DFT results

- gaseous Ru(EtCp)(CO), name: carbonyl(ethylcyclopentadienyl)ruthenium: ωB97M-V without VV10//ωB97X-D3(BJ) (remark: not checked against measurements) mean static electronic polarizability 18.9 Å³
- gaseous Co(MeCp)(CO), name: carbonyl(methylcyclopentadienyl)cobalt: ωB97M-V without VV10//ωB97X-D3(BJ) (remark: not checked against measurements) mean static electronic polarizability 16.2 Å³
- gaseous AlMe(Me-amd), name: (N,N'-dimethylacetamidinato)(methyl)aluminium: ωB97M-V without VV10//ωB97X-D3(BJ) (remark: not checked against measurements) mean static electronic polarizability 18.5 Å³
- gaseous HfCp2Br, name: bromobis(cyclopentadienyl)hafnium: ωB97M-V without VV10//ωB97X-D3(BJ) (remark: not checked against measurements) mean static electronic polarizability 23.8 Å³
- gaseous CoI3, name: cobalt triiodide: ωB97M-V without VV10//ωB97X-D3(BJ) (remark: not checked against measurements) mean static electronic polarizability 24.3 Å³
- gaseous ZrF4(OH2), name: aquatetrafluorozirconium: ωB97M-V without VV10//ωB97X-D3(BJ) (remark: not checked against measurements) mean static electronic polarizability 6.52 Å³
- gaseous AlH2(NH3), name: amminedihydridoaluminium: ωB97M-V without VV10//ωB97X-D3(BJ) (remark: not checked against measurements) mean static electronic polarizability 9.39 Å³
- gaseous IrF3, name: iridium trifluoride: ωB97M-V without VV10//ωB97X-D3(BJ) (remark: not checked against measurements) mean static electronic polarizability 5.58 Å³
- gaseous HfMeF3, name: trifluoro(methyl)hafnium: ωB97M-V without VV10//ωB97X-D3(BJ) (remark: not checked against measurements) mean static electronic polarizability 7.41 Å³
- gaseous BMe3(OH2), name: aquatrimethylboron: ωB97M-V without VV10//ωB97X-D3(BJ) (remark: not checked against measurements) mean static electronic polarizability 9.60 Å³
- gaseous Si(CF3)4, name: tetrakis(trifluoromethyl)silane: ωB97M-V without VV10//ωB97X-D3(BJ) (remark: not checked against measurements) mean static electronic polarizability 12.7 Å³
- gaseous CoCl2(NH2), name: amidodichlorocobalt: ωB97M-V without VV10//ωB97X-D3(BJ) (remark: not checked against measurements) mean static electronic polarizability 12.7 Å³
- gaseous TeO2Cl2, name: dichlorodioxotellurium: ωB97M-V without VV10//ωB97X-D3(BJ) (remark: not checked against measurements) mean static electronic polarizability 11.0 Å³
- gaseous SbCl2(NMe2), name: dichloro(dimethylamido)antimony: ωB97M-V without VV10//ωB97X-D3(BJ) (remark: not checked against measurements) mean static electronic polarizability 15.3 Å³
- gaseous AlF3(CO), name: carbonyltrifluoroaluminium: ωB97M-V without VV10//ωB97X-D3(BJ) (remark: not checked against measurements) mean static electronic polarizability 4.97 Å³
- gaseous GeH3(iPr), name: isopropylgermane: ωB97M-V without VV10//ωB97X-D3(BJ) (remark: not checked against measurements) mean static electronic polarizability 10.8 Å³
- gaseous CuCl, name: copper monochloride: ωB97M-V without VV10//ωB97X-D3(BJ) (remark: not checked against measurements) mean static electronic polarizability 5.59 Å³
- gaseous Ru(allyl)Br, name: (allyl)bromoruthenium: ωB97M-V without VV10//ωB97X-D3(BJ) (remark: not checked against measurements) mean static electronic polarizability 14.3 Å³
- gaseous IrCl, name: iridium monochloride: ωB97M-V without VV10//ωB97X-D3(BJ) (remark: not checked against measurements) mean static electronic polarizability 8.21 Å³
- gaseous SFBr, name: bromofluorosulfur: ωB97M-V without VV10//ωB97X-D3(BJ) (remark: not checked against measurements) mean static electronic polarizability 6.68 Å³
- gaseous Nb(NtBu)Cl3, name: (tert-butylimido)trichloroniobium: ωB97M-V without VV10//ωB97X-D3(BJ) (remark: not checked against measurements) mean static electronic polarizability 21.3 Å³
- gaseous GeCl2(NMe3), name: dichloro(trimethylamine)germanium: ωB97M-V without VV10//ωB97X-D3(BJ) (remark: not checked against measurements) mean static electronic polarizability 16.3 Å³
- gaseous SiH2(iBu), name: dihydrido(isobutyl)silicon: ωB97M-V without VV10//ωB97X-D3(BJ) (remark: not checked against measurements) mean static electronic polarizability 12.5 Å³
- gaseous Ta(NtBu)(NEt2), name: (tert-butylimido)(diethylamido)tantalum: ωB97M-V without VV10//ωB97X-D3(BJ) (remark: not checked against measurements) mean static electronic polarizability 28.7 Å³
- gaseous RhO(OH)2, name: dihydroxooxorhodium: ωB97M-V without VV10//ωB97X-D3(BJ) (remark: not checked against measurements) mean static electronic polarizability 7.33 Å³
- gaseous RuH2(CO)2, name: dicarbonyldihydridoruthenium: ωB97M-V without VV10//ωB97X-D3(BJ) (remark: not checked against measurements) mean static electronic polarizability 10.5 Å³
- gaseous Mo(NtBu)(NH2), name: amido(tert-butylimido)molybdenum: ωB97M-V without VV10//ωB97X-D3(BJ) (remark: not checked against measurements) mean static electronic polarizability 18.3 Å³
- gaseous VO, name: vanadium monoxide: ωB97M-V without VV10//ωB97X-D3(BJ) (remark: not checked against measurements) mean static electronic polarizability 13.0 Å³
- gaseous Al(SiH3)2, name: bis(silyl)aluminium: ωB97M-V without VV10//ωB97X-D3(BJ) (remark: not checked against measurements) mean static electronic polarizability 16.5 Å³
- gaseous Hf(MeCp)(NMe2)2, name: bis(dimethylamido)(methylcyclopentadienyl)hafnium: ωB97M-V without VV10//ωB97X-D3(BJ) (remark: not checked against measurements) mean static electronic polarizability 27.0 Å³
- gaseous SeH(SiH3), name: hydrido(silyl)selenium: ωB97M-V without VV10//ωB97X-D3(BJ) (remark: not checked against measurements) mean static electronic polarizability 8.64 Å³
- gaseous TiCpCl3, name: trichloro(cyclopentadienyl)titanium: ωB97M-V without VV10//ωB97X-D3(BJ) (remark: not checked against measurements) mean static electronic polarizability 19.3 Å³